DFT results

At the r2SCAN meta-GGA level, La2PdSi (P21/m) shows a plasma frequency of 2.04 eV, an RMS Fermi velocity of 2.77 ×10⁵ m/s, a bulk resistivity × electron mean free path of 35.7 ×10⁻¹⁶ Ω m², a smallest intraband plasma frequency of 1.85 eV, a max. plasma freq. of 2.25 eV and a product of bulk resistivity and mean free path (ρ0λ) along the optimal axis of 29.7 ×10⁻¹⁶ Ω m². At the r2SCAN meta-GGA level, YPt2Ge2 (P4/nmm) shows an elastic tensor component C11 of 181 GPa, an elastic tensor component C12 of 101 GPa, an elastic tensor component C13 of 139 GPa, an elastic tensor component C33 of 185 GPa, an elastic tensor component C44 of 36.1 GPa and an elastic tensor component C66 of 5.1 GPa.